First-principles data

Q: What does PBEsol give for Nb substituting for Ti (next to 8 Rh and 4 Ti) in Ti3IrRh2 (space group P4/mmm) (1 in 12)?
A: The DOS within ~0.4 eV of E_F is 0.976 states/eV per atom.